DFT results

DFT (r2SCAN) run on tetragonal In5GaS8 [I-4, tetragonal], under uniaxial strain of +1% in the [110] direction (remark: without LO-TO splitting) finished: highest optical phonon frequency at Γ = 321 1/cm
DFT (PBEsol) run on hexagonal V6CoSe2 [P-62m, hexagonal] (remark: without LO-TO splitting) finished: highest optical phonon frequency at Γ = 334 1/cm